DFT results

Mg2RuSi2 [Immm] / r²SCAN / net magnetic moment μ 0.00 μB per atom
IrGd [Cmcm, no. 63] / r²SCAN (remark: the magnetic order is undecided) / net magnetic moment μ 0.00 μB per atom
PbHgRh3S2 [R-3m, no. 166] / r²SCAN / net magnetic moment μ 0.00 μB per atom
V2ThHgO8 [I-4m2, no. 119] / r²SCAN / net magnetic moment μ 0.00 μB per atom
Hg4Se3S [P-4m2, no. 115] / r2SCAN+rVV10 / net magnetic moment μ 0.00 μB per atom
Mg4Fe3GaO4(BO3)4 [Pm] / r2SCAN+U / net magnetic moment μ 0.00 μB per atom
potassium calcium carbonate fluoride [P-6m2, no. 187] / r²SCAN / net magnetic moment μ 0.00 μB per atom
Na2GeO3 [Cmc21] / HSE / net magnetic moment μ 0.00 μB per atom